Computed values

[r2SCAN] V_O defect in amorphous InGaZnO₄ with a low density of 5.24 g/cm³, mean over O[1Ga+2Zn] environments (remark: a learned potential made the glass; not checked against measurements): energy relative to the average O site, charge +2 = -0.11 eV
[r2SCAN] O vacancy in amorphous In–Ga–Zn–O with a cation ratio In:Ga:Zn of 4:2:3, mean over O[2In+1Zn] environments (remark: a learned potential made the glass; not checked against measurements): energy relative to the average O site, charge +2 = -0.09 eV